First-principles data

Calculations on the etch step (*Si)SiH(OH)2 + H2O(g) → *SiH + SiH(OH)3(g) (H2O breaking the last Si-Si back bond) on Si(111), with one H on each top Si atom (1.15 nm² cell) with transition-state theory on ωB97M-V//r2SCAN+rVV10 with a CCSD(T) cluster correction (remark: r2SCAN+rVV10 missed its lab check on barriers) yield a log10 of the rate of crossing the barrier in s⁻¹ (from the gas at 1 Torr, per free site, 25 °C) of -16.5, a log10 of the rate of crossing the barrier in s⁻¹ (from the gas at 1 Torr, per free site, 250 °C) of -8.6, a log10 of the rate of crossing the barrier in s⁻¹ (from the gas at 1 Torr, per free site, 600 °C) of -4.2, a log10 of the rate constant of crossing the barrier in s⁻¹ (from the adsorbed state, 25 °C) of -11.6, a log10 of the rate constant of crossing the barrier in s⁻¹ (from the adsorbed state, 250 °C) of -1.5 and a log10 of the rate constant of crossing the barrier in s⁻¹ (from the adsorbed state, 600 °C) of 3.9.